Calculated properties

According to DFT (r2SCAN), FeNaO3 (space group #221) has a density of 4.15 g/cm³, an energy above competing phases of 159 meV/atom, a cohesive energy of 4.19 eV/atom and a states at Fermi level of 0.27 per eV per atom.
According to r2SCAN+D4, P2Cl7 (space group #146) has a density of 2.01 g/cm³ and an energy above competing phases of 32 meV/atom.